formula & symmetry & functional & energy relative to the Imma ordering with 46% unlike pairs [meV/atom] \\
\hline
Ag$_2$MgTeSe$_4$ & P2/m & PET-OMAD-S (machine-learned potential) & -0.113 \\